DFT results

We ran DFT (r2SCAN) on CdTi2O5 (space group #63) and found that its magnetic moment per atom is 0.0 Bohr magnetons per atom.

When ordered Cd0.5Zn0.5S (space group #115) is calculated with hybrid DFT (HSE06), the magnetic moment per atom is 0.0 Bohr magnetons per atom.

We ran DFT (r2SCAN) on dibarium silicide (space group #62) and found that its magnetic moment per atom is 0.0 Bohr magnetons per atom.

When HoFeC2 (space group #38) is calculated with DFT (PBEsol) (remark: 4f moments left out), the magnetic moment per atom is 0.2 Bohr magnetons per atom.

When NiAs-type TiSb (space group P63/mmc) is calculated with revTPSS, the magnetic moment per atom is 0.0 Bohr magnetons per atom.

We ran rev-vdW-DF2 on 3R-niobium disulfide and found that its magnetic moment per atom is 0.0 Bohr magnetons per atom.

When SrAu2O4 (space group #88) is calculated with r²SCAN+U, the magnetic moment per atom is 0.0 Bohr magnetons per atom.

We ran HSE06+D3 on bromine nitrate (space group #19) and found that its magnetic moment per atom is 0.0 Bohr magnetons per atom.

When ordered In1.5Al0.5O3 (space group #146) is calculated with DFT (r2SCAN), the magnetic moment per atom is 0.0 Bohr magnetons per atom.

When K2BaCdP2 (space group #26) is calculated with r²SCAN+rVV10, the magnetic moment per atom is 0.0 Bohr magnetons per atom.

When Nb2Te2Se (space group #11) is calculated with DFT (r2SCAN), the magnetic moment per atom is 0.0 Bohr magnetons per atom.

We ran r²SCAN+rVV10 on boron carbide (space group #8) and found that its magnetic moment per atom is 0.0 Bohr magnetons per atom.

When ZnBeSi2N4 (space group #7) is calculated with hybrid DFT (HSE06), the magnetic moment per atom is 0.0 Bohr magnetons per atom.

We ran DFT (r2SCAN) on AgTeO3 (space group #11) and found that its magnetic moment per atom is 0.0 Bohr magnetons per atom.

When Cd2Zn (space group #225) is calculated with DFT (r2SCAN), the magnetic moment per atom is 0.0 Bohr magnetons per atom.

When CsDyZnTe3 (space group #63) is calculated with r²SCAN+rVV10 (remark: 4f moments left out), the magnetic moment per atom is 0.0 Bohr magnetons per atom.